Calculated properties

At the r2SCAN level, orthorhombic AgZnAl14 (Amm2) shows an interband contribution to ε2 at 0.5 eV of 215, an interband contribution to ε2 at 0.75 eV of 164, an interband contribution to ε2 at 1 eV of 111, an interband contribution to ε2 at 1.25 eV of 72, an interband contribution to ε2 at 1.5 eV of 56 and an interband contribution to ε2 at 2 eV of 27.
At the r2SCAN level, cubic ScNiCuIn (F-43m) shows an interband contribution to ε2 at 3 eV of 8.6 and an interband contribution to ε2 at 5 eV of 8.3.
According to r2SCAN, tetragonal Ca4LaIn5 (P4/mmm) has an interband contribution to ε2 at 0.5 eV of 44, an interband contribution to ε2 at 0.75 eV of 21, an interband contribution to ε2 at 1 eV of 22, an interband contribution to ε2 at 1.25 eV of 22, an interband contribution to ε2 at 1.5 eV of 25 and an interband contribution to ε2 at 2 eV of 16.
According to r2SCAN, cubic LuAu2In (Fm-3m) has an interband contribution to ε2 at 3 eV of 5.1 and an interband contribution to ε2 at 5 eV of 7.0.
At the r2SCAN level, Ba2Au3Al4Si (P-4m2) shows an interband contribution to ε2 at 3 eV of 11 and an interband contribution to ε2 at 5 eV of 5.5.
At the r2SCAN level, TiAu4Al (Cmmm) shows an interband contribution to ε2 at 3 eV of 20 and an interband contribution to ε2 at 5 eV of 9.5.
According to r2SCAN, orthorhombic Ta5B6 (Cmmm) has an interband contribution to ε2 at 0.5 eV of 72, an interband contribution to ε2 at 0.75 eV of 49, an interband contribution to ε2 at 1 eV of 35, an interband contribution to ε2 at 1.25 eV of 28, an interband contribution to ε2 at 1.5 eV of 24 and an interband contribution to ε2 at 2 eV of 20.
At the r2SCAN level, monoclinic Y2Ni2Cu3 (C2/m) shows an interband contribution to ε2 at 0.5 eV of 86, an interband contribution to ε2 at 0.75 eV of 54, an interband contribution to ε2 at 1 eV of 34, an interband contribution to ε2 at 1.25 eV of 30, an interband contribution to ε2 at 1.5 eV of 24 and an interband contribution to ε2 at 2 eV of 19.
According to r2SCAN, Ba2SrCaPt (P4/mmm) has an interband contribution to ε2 at 0.5 eV of 27, an interband contribution to ε2 at 0.75 eV of 29, an interband contribution to ε2 at 1 eV of 28, an interband contribution to ε2 at 1.25 eV of 19, an interband contribution to ε2 at 1.5 eV of 14 and an interband contribution to ε2 at 2 eV of 8.3.
According to r2SCAN, rhombohedral La2Pd6Ge (R-3m) has an interband contribution to ε2 at 3 eV of 14 and an interband contribution to ε2 at 5 eV of 9.4.
According to r2SCAN, orthorhombic La2Pd3Si5 (Ibam) has an interband contribution to ε2 at 3 eV of 14 and an interband contribution to ε2 at 5 eV of 8.4.
According to r2SCAN, AuCu3-type ScPd3 has an interband contribution to ε2 at 0.5 eV of 10, an interband contribution to ε2 at 0.75 eV of 15, an interband contribution to ε2 at 1 eV of 5.8, an interband contribution to ε2 at 1.25 eV of 3.1, an interband contribution to ε2 at 1.5 eV of 14 and an interband contribution to ε2 at 2 eV of 24.